Calculated properties

W5Ge4Si6 [I4mm], Bi substituting for Ge (site 3 of 4), 12.5% Bi / DFT (PBEsol) / cell parameter a: 3.262 Å / unit-cell parameter c: 40.53 Å / average bond length at the dopant site (10 nearest neighbors): 2.818 Å / atomic volume change ΔΩ/Ω0: 2.866 %
Ba2H2Te [I4/mmm, No. 139] / PET-MAD-S 1.6+D3(BJ) (machine-learned potential) / V/N: 26 Å³/atom
AuCu2Pt9 [P4/mmm, No. 123], neutral V_Pt (site 4 of 4), 48-atom supercell, referenced to the pure elements / mBEEF (remark: doubtful: it includes the strain energy of another functional's geometry) / defect formation energy: 1.3 eV
SnTe3 (110) surface [P4/mmm, No. 123], 9.4 Å slab / DFT (PBEsol) / work function: 4.3 eV
NV8 (100) surface [P42/mnm, No. 136], 17.2 Å slab / r2SCAN meta-GGA / surface energy per unit area: 2.9 J m-2
Ge2Bi2S2Te3 [R3m], P substituting for S (next to 3 Bi), 1 in 8 / rVV10 (remark: doubtful: the moment doesn't fit the electron count, so bands are partly filled on this k-mesh) / net magnetic moment of the simulation cell (spin only): 0.775 μ_B / maximum spin magnetic moment on a single atom: 0.138 μ_B
Al2CoHf2Ir2Ni [P-4m2, No. 115], Au_Ir (site 1 of 2), 1-in-8 replacement / r2SCAN meta-GGA (remark: doubtful) / cell parameter a: 4.386 Å / unit-cell parameter c: 6.242 Å / average bond length at the dopant site (8 nearest neighbors): 2.737 Å / atomic volume change ΔΩ/Ω0: 1.069 %
AgAuPd2Sn4 [P2/m, No. 10], neutral Au_Ag, calculated in a cell of 32 atoms / r2SCAN+SOC / density of states within about 0.4 eV of the Fermi energy: 0.352 states/eV per atom
Cl2HNa [C2/m, No. 12] / r2SCAN meta-GGA / V/N: 23 Å³/atom
La6PSb5 [C2/m] / DFT (PBEsol) / enthalpy of formation: -1.3 eV/atom
MgO4V2 [I41/amd, No. 141], Sb_V, 1-in-8 replacement / PBEsol+U / density of states within about 0.4 eV of the Fermi energy: 0.123 states/eV per atom / electron spin polarization in an energy window around EF: 10.06 % / net magnetic moment of the simulation cell (spin only): 3.628 μ_B / maximum spin magnetic moment on a single atom: 2.193 μ_B
Ga3AlP2As2 [Fmm2] / DFT (PBEsol) / V/N: 21 Å³/atom
CaWO4 [I41/a], Mn substituting for W, 25% Mn / DFT (PBEsol) / net magnetic moment of the simulation cell (spin only): 1 μ_B / maximum spin magnetic moment on a single atom: 0.727 μ_B
Li3O4Sb (110) surface [P2/c, No. 13], 7.6 Å slab / DFT-LDA / calculated Eg^dir: 1.383 eV
NbW3S5Se3 [P3m1] / GAM / density of states within about 0.4 eV of the Fermi energy: 0.212 states/eV per atom
CdHg6Te7 [Cm, No. 8], Br_Te (site 6 of 7), 1-in-21 replacement / r2SCAN-L (remark: doubtful: it includes the strain energy of another functional's geometry) / substitution energy: -0.3 eV